DFT results

monoclinic Pd13Co2Ti5 [C2/m] by r2SCAN => largest local moment 1.65 μB, magnetic polarization J 0.05 T, absolute spin polarisation at the Fermi level 76 %, FM stabilisation energy against the most favourable competing order 15 meV per magnetic atom
triclinic Mn2GeWO6 [P1] by r2SCAN+U => largest local moment 4.17 μB, magnetic polarization J 0.00 T, FM stabilisation energy against the most favourable competing order -59 meV per magnetic atom
γ′-Co3Ti by r2SCAN => largest local moment 1.33 μB, magnetic polarization J 0.71 T, absolute spin polarisation at the Fermi level 93 %
NiCoSnS4 [Imma] by r2SCAN+rVV10 => largest local moment 2.21 μB, magnetic polarization J 0.09 T, absolute spin polarisation at the Fermi level 100 %, FM stabilisation energy against the most favourable competing order -138 meV per magnetic atom
trigonal MnSrGeO5 [P-3m1] by r2SCAN+U => largest local moment 2.49 μB, magnetic polarization J 0.00 T, FM stabilisation energy against the most favourable competing order -82 meV per magnetic atom
monoclinic V4SiO9 [Pc] by r2SCAN+U => largest local moment 1.38 μB, magnetic polarization J 0.00 T, FM stabilisation energy against the most favourable competing order -21 meV per magnetic atom
Zn3VO5 [C2/m] by r2SCAN+U => largest local moment 1.50 μB, magnetic polarization J 0.00 T, FM stabilisation energy against the most favourable competing order -51.3 meV per magnetic atom
trigonal Co9MnZr2Lu4Si2 [P-3m1] by r2SCAN => largest local moment 2.66 μB, magnetic polarization J 0.42 T, absolute spin polarisation at the Fermi level 6 %, FM stabilisation energy against the most favourable competing order 6 meV per magnetic atom
trigonal Mn6Mo3TiGe2 [P3m1] by r2SCAN (remark: the magnetic order is undecided) => largest local moment 2.55 μB, magnetic polarization J 0.00 T, absolute spin polarisation at the Fermi level 0.00 %, FM stabilisation energy against the most favourable competing order -71 meV per magnetic atom
monoclinic RuY2O6 [C2/c] by r2SCAN => largest local moment 0.85 μB, magnetic polarization J 0.00 T, FM stabilisation energy against the most favourable competing order -9 meV per magnetic atom
tetragonal Mn4V5C2 [I4/mmm] by PBEsol (remark: the magnetic order is undecided) => largest local moment 0.40 μB, magnetic polarization J 0.07 T, absolute spin polarisation at the Fermi level 40 %
Cs3MoF8 [I-42m] by r2SCAN+U+rVV10 (remark: the magnetic order is undecided) => largest local moment 0.61 μB, magnetic polarization J 0.05 T, FM stabilisation energy against the most favourable competing order 0.0 meV per magnetic atom
rhombohedral Bi12Rh3Fe [R-3] by r2SCAN+rVV10 => largest local moment 2.03 μB, magnetic polarization J 0.00 T, absolute spin polarisation at the Fermi level 0.00 %, FM stabilisation energy against the most favourable competing order -8 meV per magnetic atom
cubic CoZnF6 [Fm-3m] by r2SCAN => largest local moment 3.36 μB, magnetic polarization J 0.00 T, FM stabilisation energy against the most favourable competing order -32.5 meV per magnetic atom
monoclinic Ga4FeNaO8 [Pm] by r2SCAN+U => largest local moment 4.02 μB, magnetic polarization J 0.00 T, FM stabilisation energy against the most favourable competing order -42 meV per magnetic atom
Sr2CoTeSe5 [Pnma] by r2SCAN => largest local moment 2.19 μB, magnetic polarization J 0.00 T, FM stabilisation energy against the most favourable competing order -15 meV per magnetic atom